Simulation summary

SrCa2S3 (No. 164)
functional: DFT-r2SCAN
V/N: 24.6 Å3/atom

YNi4Ga (No. 65)
functional: rSCAN
calculated band gap: 0.00 eV

ZnTl2SiP4 (I-42m)
functional: rev-vdW-DF2
electron effective mass m*: 0.04 m_e

Ca3NBi (No. 194)
functional: DFT (LDA)
calculated band gap: 0.47 eV

wurtzite zinc telluride (No. 186)
functional: PBEsol on HSE06 bands + SOC
μh in the basal plane at 300 K: 179.9 cm²/Vs
c-axis μp at 300 K: 90.93 cm²/Vs
average μh in the strain plane at 300 K: 179.9 cm²/Vs
μh (300 K, perpendicular to the strained plane): 90.93 cm²/Vs
expt.: ZnTe (F-43m): hole mobility 100 cm²/(V s) (298 K), hole mobility 0.01 m²/(V s) (300 K, p-type)

Mg2CuAlSe4 (No. 121), -1.5% (100) biaxial strain
functional: r2SCAN+D4+SOC
E_strain: 2.124 meV/atom
average in-plane stress (σxx + σyy)/2 (tensile > 0): -0.970 GPa

Cs3SeO4F (P-43m)
functional: DFT-PBEsol
bulk modulus B0: 25 GPa

BaScGeF (No. 129)
functional: DFT-r2SCAN
remark: doubtful
electron effective mass m*: 2.37 m_e

Cr2Ir (No. 63), shear strain of +3.38% between the [100] and [010] directions
functional: DFT-HSE06
density of electronic states g(E) within roughly 0.2 eV on either side of the Fermi level: 0.534 states/eV per atom
E_strain: 6.013 meV/atom
shearing stress: 4.561 GPa

InHOSe (P21/m)
functional: DFT-PBEsol
heat of formation: -0.96 eV/atom

AlInSi2O7 (C2)
functional: SevenNet-l3i5 (machine-learned potential)
V/N: 11.0 Å3/atom

SrLu2S2H4 (No. 139), uniaxially strained by -0.5% along [100]
functional: CHGNet 0.3.0 (machine-learned potential)
remark: without LO-TO splitting
highest-frequency Γ mode without LO–TO splitting: 1139 cm⁻¹

In3Al2P2As3 (No. 160), +1% (0001) biaxial strain, out-of-plane dimension fixed
functional: DFT-r2SCAN
E_strain: 2.544 meV/atom
average in-plane stress (σxx + σyy)/2 (tensile > 0): 1.587 GPa

YLu2F3Br6 (No. 12), uniaxially strained by -1% along [001]
functional: HSE06+D3(BJ)
V/N: 26.9 Å3/atom

MgTi3N (No. 221)
functional: DFT-HSE06
remark: doubtful: it includes the strain energy of another functional's geometry
heat of formation: -0.73 eV/atom

HfZr2O6 (No. 8)
functional: r2SCAN+D3(BJ)
remark: without LO-TO splitting
highest-frequency Γ mode without LO–TO splitting: 780 cm⁻¹